DFT results

Formula  Symmetry  Functional  Result
CeMgGa  P-62m  r²SCAN  electrons per atom (filled shells, Ce 5d) 2.2; band centre from the Fermi level (filled shells, Ce 5d) -1.78 eV; electrons per atom (filled shells, Ce 4f) 1.2; band centre from the Fermi level (filled shells, Ce 4f) -0.30 eV; electrons per atom (filled shells, Ga 4s) 1.3; band centre from the Fermi level (filled shells, Ga 4s) -6.12 eV
Ba(OH)$_{2}$·3H$_{2}$O  Pnma  r²SCAN+rVV10 shifted to the HSE06 gap  refractive index at long wavelengths 1.58; electronic permittivity 2.48; refractive index at 589 nm 1.59; birefringence at long wavelengths 0.016; birefringence at 589 nm 0.016; Abbe number 71
(HBr)$_{2}$(HI)  Cmc2$_{1}$  r²SCAN+rVV10  field gradient Vzz (I) 81.4 ×10²¹ V/m²; field gradient's asymmetry (I) 0.29; quadrupole coupling size (I) 1354 MHz; highest NQR line (I) 400 MHz; field gradient Vzz (Br) 62.3 ×10²¹ V/m²; field gradient's asymmetry (Br) 0.16
C4H5EuN2O7S  P21/c  r²SCAN+rVV10  elastic constant (C46) -1.0 GPa
BaTi$_{3}$Bi$_{4}$  Fmmm  r²SCAN+rVV10  resistivity times mean free path along worst axis 792 ×10⁻¹⁶ Ω m²
In$_{12}$Ga$_{3}$Sn  Pmmm  r²SCAN  width of hyperbolic range 0.00 eV; mean interband ε2 from 800 to 2500 nm 55
Y2TeS  R3m  r²SCAN+rVV10  volume 25 Å³/atom
La$_{4}$CoPt$_{3}$  Pmm2  r²SCAN  energy of formation -0.9 eV/atom